First-principles data

Within r2SCAN+rVV10 with HSE06 band edges, C on Al's site in GaAlSb2 (space group P-4m2) (an ordered alloy) (remark: this method missed its lab check) is found to have a highest stable charge of 1 e.